DFT results

Within DFT-r2SCAN, LuMnCo (space group Imma, #74) is found to have a net magnetic moment of 1.3 μB per atom. LiSrVO4 (space group I-4) was studied in DFT-r2SCAN, where its formation energy equals -2.9 eV per atom.